## amorphous Ga2O3, Ga atom (bonded to 4 O; 3.45 Å from the defect) at an O vacancy holding one H (charge +1; as H on metal; the missing O was bonded to 3 Ga; nearest metals Ga at 1.8 Å, Ga at 1.8 Å, Ga at 2.6 Å, Ga at 3.1 Å and Ga at 3.4 Å)
DFT (r2SCAN) results
remark: such values missed their lab check; a learned potential made the glass
⁷¹Ga quadrupole coupling constant (C_Q): 15.5 MHz
EFG asymmetry parameter η: 0.56

## amorphous phase of In-Ga-Zn-O with 2:1:3 cation stoichiometry, Ga atom (bonded to 4 O at 1.84 to 1.89 Å) (the lower in coupling of 2 such), defect-free, melt-quenched sample 2
r2SCAN with semicore states results
remark: such values missed their lab check; a learned potential made the glass
⁷¹Ga quadrupole coupling constant (C_Q): -11.5 MHz

## low-density non-crystalline InGaZnO₄ (mass density 5.24 g/cm³), Ga atom (bonded to 4 O at 1.82 to 1.87 Å) (the lower in coupling of 2 such), defect-free, melt-quenched sample 8
LAK on r2SCAN geometries results
remark: such values missed their lab check; a learned potential made the glass
⁷¹Ga quadrupole coupling constant (C_Q): -13.6 MHz

## amorphous In-Ga-Zn oxide (In:Ga:Zn = 4:2:3), Ga atom (bonded to 4 O at 1.80 to 1.89 Å) (the lower in coupling of 2 such), defect-free, quenched sample 2
LAK on r2SCAN geometries results
remark: such values missed their lab check; a learned potential made the glass
⁷¹Ga quadrupole coupling constant (C_Q): 15.5 MHz

## amorphous phase of In-Ga-Zn-O with 1:3:2 cation stoichiometry, Ga atom (bonded to 5 O; 2.60 Å from the defect) at an O vacancy (charge +2; the missing O was bonded to 1 In, 1 Ga and 1 Zn; nearest metals Zn at 1.7 Å, Ga at 2.0 Å, In at 2.3 Å, Ga at 2.6 Å and Ga at 2.8 Å)
HSE06 on r2SCAN geometries results
remark: such values missed their lab check; a learned potential made the glass
⁷¹Ga quadrupole coupling constant (C_Q): 18.4 MHz

## amorphous phase of In-Ga-Zn-O with 1:1:2 cation stoichiometry, Ga atom (bonded to 4 O; 3.57 Å from the defect) at an O vacancy holding one H (charge -1; as H on metal; the missing O was bonded to 2 Ga and 1 Zn; nearest metals In at 1.8 Å, Zn at 2.1 Å, Ga at 2.7 Å, In at 3.0 Å and Ga at 3.1 Å)
HSE06 on r2SCAN geometries results
remark: such values missed their lab check; a learned potential made the glass; it may ionize in a larger cell; metals trap two of the electrons, and in HSE06 such forms are almost never as stable as charge +1
⁷¹Ga quadrupole coupling constant (C_Q): 21.9 MHz

## amorphous phase of In-Ga-Zn-O with 1:2:1 cation stoichiometry, Ga atom (bonded to 4 O and 1 H; to 4 O without the defect; 2.06 Å from the defect) at an O vacancy holding two H (charge +2; as one H on metal and a hydroxyl; the missing O was bonded to 2 In, 1 Ga and 1 Zn; nearest metals Zn at 2.0 Å, Ga at 2.1 Å, In at 2.5 Å, In at 2.9 Å and Ga at 3.2 Å)
DFT (r2SCAN) results
remark: such values missed their lab check; a learned potential made the glass
⁷¹Ga quadrupole coupling constant (C_Q): -14.1 MHz
EFG asymmetry parameter η: 0.67

## amorphous phase of In-Ga-Zn-O with 2:1:1 cation stoichiometry, Ga atom (bonded to 4 O; 3.34 Å from the defect) at an O vacancy holding one H (charge +1; as H on metal; the missing O was bonded to 1 In, 1 Ga and 1 Zn; nearest metals Ga at 1.8 Å, In at 2.3 Å, Zn at 2.6 Å, Ga at 3.3 Å and Zn at 3.5 Å)
HSE06 on r2SCAN geometries results
remark: such values missed their lab check; a learned potential made the glass
⁷¹Ga quadrupole coupling constant (C_Q): 17.2 MHz

## amorphous phase of In-Ga-Zn-O with 2:2:1 cation stoichiometry, Ga atom (bonded to 4 O at 1.83 to 1.86 Å) (the 2nd highest in coupling of 3 such), defect-free, melt-quenched sample 8
HSE06 on r2SCAN geometries results
remark: such values missed their lab check; a learned potential made the glass
⁷¹Ga quadrupole coupling constant (C_Q): 6.5 MHz

## amorphous phase of In-Ga-Zn-O with 3:2:1 cation stoichiometry, Ga atom (bonded to 6 O; 3.62 Å from the defect) at interstitial H (charge -1; as H on metal; nearest metals In at 1.9 Å, In at 2.0 Å, Ga at 2.8 Å, Ga at 3.0 Å and In at 3.5 Å)
DFT (r2SCAN) results
remark: such values missed their lab check; a learned potential made the glass; the structure isn't a minimum in HSE06; usually not the lowest form at this charge
⁷¹Ga quadrupole coupling constant (C_Q): 8.2 MHz
EFG asymmetry parameter η: 0.67

## a-In-Ga-O (cation ratio In:Ga = 1:5), Ga atom (bonded to 4 O; 3.39 Å from the defect) at an O vacancy (charge +2; the missing O was bonded to 3 Ga; nearest metals Ga at 2.1 Å, Ga at 2.6 Å, Ga at 2.7 Å, Ga at 3.1 Å and Ga at 3.4 Å)
DFT (r2SCAN) results
remark: such values missed their lab check; a learned potential made the glass; includes a lasting rearrangement of the glass
⁷¹Ga quadrupole coupling constant (C_Q): 15.4 MHz
EFG asymmetry parameter η: 0.79

## a-In-Ga-O (cation ratio In:Ga = 1:2), Ga atom (bonded to 5 O; 3.97 Å from the defect) at an O vacancy holding two H (charge 0; as two H on metals; the missing O was bonded to 4 Ga; nearest metals Ga at 1.6 Å, Ga at 2.1 Å, Ga at 2.3 Å, Ga at 2.3 Å and Ga at 3.2 Å)
HSE06 on r2SCAN geometries results
remark: such values missed their lab check; a learned potential made the glass
⁷¹Ga quadrupole coupling constant (C_Q): -19.1 MHz

## amorphous phase of In-Ga-Zn-O with 3:1:2 cation stoichiometry, Ga atom (bonded to 4 O; 3.60 Å from the defect) at interstitial H (charge -1; as H on metal; nearest metals Zn at 1.8 Å, In at 1.9 Å, In at 2.8 Å, Zn at 3.1 Å and Ga at 3.3 Å)
DFT (r2SCAN) results
remark: such values missed their lab check; a learned potential made the glass; usually not the lowest form at this charge; the sign means little, as η is near 1
⁷¹Ga quadrupole coupling constant (C_Q): 14.6 MHz
EFG asymmetry parameter η: 0.94

## amorphous phase of In-Ga-Zn-O with 10:1:1 cation stoichiometry, Ga atom (bonded to 4 O; to 5 O without the defect; 2.22 Å from the defect) at an O vacancy (charge 0; the missing O was bonded to 2 In and 1 Ga; nearest metals In at 1.7 Å, In at 1.8 Å, Ga at 2.2 Å, In at 3.6 Å and Zn at 3.8 Å)
DFT (r2SCAN) results
remark: such values missed their lab check; a learned potential made the glass; it may ionize in a larger cell
⁷¹Ga quadrupole coupling constant (C_Q): 15.7 MHz
EFG asymmetry parameter η: 0.88

## amorphous phase of In-Ga-Zn-O with 5:1:3 cation stoichiometry, Ga atom (neighbours O at 1.81, 1.83, 1.83 and 1.92 Å; nearest metal Zn at 3.24 Å; 2.41 Å from the defect) at interstitial H (charge +1; as a hydroxyl; nearest metals Zn at 2.2 Å, Ga at 2.4 Å, In at 2.5 Å, In at 2.8 Å and In at 2.9 Å)
DFT (r2SCAN) results
remark: such values missed their lab check; a learned potential made the glass
⁷¹Ga quadrupole coupling constant (C_Q): 20.4 MHz
EFG asymmetry parameter η: 0.47

## amorphous phase of In-Ga-Zn-O with 2:3:1 cation stoichiometry, Ga atom (bonded to 4 O; 3.04 Å from the defect) at interstitial H (charge -1; as H on metal; nearest metals Ga at 1.8 Å, In at 2.0 Å, Ga at 2.8 Å, Ga at 3.0 Å and Ga at 3.2 Å)
DFT (r2SCAN) results
remark: such values missed their lab check; a learned potential made the glass; usually not the lowest form at this charge
⁷¹Ga quadrupole coupling constant (C_Q): -13.7 MHz
EFG asymmetry parameter η: 0.38

## amorphous Ga-Zn oxide (Ga:Zn = 1:1), Ga atom (bonded to 4 O at 1.81 to 1.92 Å), defect-free, quenched sample 1
LAK on r2SCAN geometries results
remark: such values missed their lab check; a learned potential made the glass
⁷¹Ga quadrupole coupling constant (C_Q): -19.8 MHz

## a-Ga-Zn-O (cation ratio Ga:Zn = 2:1), Ga atom (bonded to 4 O; 2.20 Å from the defect) at interstitial H (charge +1; as a hydroxyl; nearest metals Ga at 2.2 Å, Ga at 2.3 Å, Ga at 2.6 Å, Ga at 2.8 Å and Ga at 3.4 Å)
DFT (r2SCAN) results
remark: such values missed their lab check; a learned potential made the glass
⁷¹Ga quadrupole coupling constant (C_Q): -16.0 MHz
EFG asymmetry parameter η: 0.48

## amorphous phase of In-Ga-Zn-O with 1:1:4 cation stoichiometry, Ga atom (bonded to 4 O; 3.34 Å from the defect) at interstitial H (charge -1; as H on metal; nearest metals Ga at 1.6 Å, Zn at 2.6 Å, Zn at 2.9 Å, Zn at 3.0 Å and Zn at 3.0 Å)
LAK on r2SCAN geometries results
remark: such values missed their lab check; a learned potential made the glass; usually not the lowest form at this charge
⁷¹Ga quadrupole coupling constant (C_Q): -8.8 MHz